r²SCAN+rVV10 on rescaled PBEsol geometries predicts that the (201) surface of NiAl (Pm-3m) (unreconstructed, vicinal to Al-ended (100), lowest-energy edge termination in PBEsol at midway chemical potentials, whose least coordinated atom is Al with 8 neighbours, with 0.5 fewer Al atoms per period than the crystal and its terraces would have) (remark: not checked against measurements) has a specific surface energy (chemical potentials midway between the pure elements' limits) of 2.21 J/m^2.
binary-encounter-Bethe (BEB) theory on Hartree-Fock orbitals with an ωB97M-V threshold gives gaseous SbCl2(SH) (name: dichloro(sulfanyl)antimony) (remark: not checked against measurements) a total electron ionization cross section at 100 eV of 13.1 Å², a total electron ionization cross section at 200 eV of 9.91 Å², a total electron ionization cross section at 500 eV of 5.57 Å² and a total electron ionization cross section at 1000 eV of 3.31 Å².
PBEsol ΔSCF on r²SCAN+rVV10 geometries predicts that a C atom (bonded to 3 H and Si; one of 2 alike) of intact adsorbed SiMe2(NMe2)2 on bare Mo(110) (coverage 0.89 per nm²) (remark: its lab check passed, but had no case like this; at best metastable, as a reacted form is lower; the hole is probably overscreened in this small cell) has a C 1s binding energy (referenced to the Fermi level, calibrated to one measured line) of 284.67 eV.
r²SCAN+rVV10 predicts that Al<sub>0.75</sub>Sc<sub>0.25</sub>N:B (12.5 cat%), layered hexagonal structure with the layers fixed flat (zero external stress, random alloy modelled by one Al<sub>30</sub>Sc<sub>12</sub>B<sub>6</sub>N<sub>48</sub> SQS) has a mean Bader net atomic charge on aluminum of 2.51 e, a mean Bader net atomic charge on boron of 2.23 e, a mean Bader net atomic charge on scandium of 1.89 e and a mean Bader net atomic charge on nitrogen of -2.32 e.